Computed values

| crystal | symmetry | case | functional | remark | isotropic hyperfine coupling to arsenic-75 [MHz] | axial component T of the As-75 hyperfine tensor (A∥ = a$_{iso}$ + 2T) [MHz] |
|---|---|---|---|---|---|---|
| zinc-blende GaAs | F$\bar{4}$3m | complex formed by S replacing As and a Ga-on-As antisite, charge 0, spin 1/2, about C1 symmetry, nucleus: As with 4 Ga at 2.45 to 2.49 Å, 3.94 Å from the atom with the most spin | DD-PBE0 on HSE06 geometries | sensitive to the k-mesh; the isotropic part lacks core polarization | 50.8 | 22.6 |